With DFT (PBEsol), we obtain for randomly distributed substitutional Sc on Al sites in AlSc (space group Pm-3m) (6.1 per 100 lattice sites, i.e. 12% of the Al sublattice, ferromagnetic initialization) (remark: relaxed without spin) a site-averaged absolute magnetic moment of 0.00 Bohr magnetons and a maximum magnitude of the on-site magnetic moment of 0.18 Bohr magnetons.
Calculations on oxygen atoms inserted at random interstitial positions in Co2Si (space group Pnma) (c = 3.1/100 per lattice site, FM starting guess) with DFT (PBEsol) (remark: any ferromagnetism of this host is weak, and may not be real) yield a site-averaged absolute magnetic moment of 0.27 Bohr magnetons and a maximum magnitude of the on-site magnetic moment of 1.03 Bohr magnetons.
Calculations on randomly distributed substitutional Ru on Al sites in AlRu (space group Pm-3m) (2.8 per 100 lattice sites, i.e. 6% of the Al sublattice, ferromagnetic initialization) with LDA on PBEsol geometries yield a site-averaged absolute magnetic moment of 0.03 Bohr magnetons and a maximum magnitude of the on-site magnetic moment of 1.14 Bohr magnetons.
With DFT (PBEsol), we obtain for antisite disorder in Al3Ti (space group I4/mmm) (D022 structure, long-range order parameter 0.75, where 1 is ordered and 0 random, begun with parallel moments) (remark: relaxed without spin) a site-averaged absolute magnetic moment of 0.00 Bohr magnetons and a maximum magnitude of the on-site magnetic moment of 0.00 Bohr magnetons.